Computed values

LDA gives a (11-20) slab of As2Ga2InSb (space group P3m1, #156) (6.3 Å thick layer) an ionization energy of 4.92 eV.